Formula, Case, Theory, Remark, Result
a-HfO₂/a-In₃GaZn₂O₈ interface with a nearby oxygen vacancy, "0.7 Å into the amorphous In3GaZn2O8 from interface 2, at a site bonded to 1 Hf + 3 In", HISS, one site in one model; one charge is only metastable; the glass itself may hold the carrier; not converged with the cell's size; a lower structure may be missing; the same calculation in HSE06 missed its lab check, (+2/+1) charge transition level above the a-In₃GaZn₂O₈ VBM 3.59 eV
an O vacancy near the interface of amorphous Al2O3 on amorphous In3GaZn2O8, 6.7 Å into the amorphous In3GaZn2O8 from interface 2, r2SCAN, one site in one model; one charge is only metastable; the glass itself may hold the carrier; the defect moves or rebonds away from this site; a lower structure may be missing; the same calculation in HSE06 missed its lab check, (+2/0) charge transition level above the a-In₃GaZn₂O₈ VBM 1.94 eV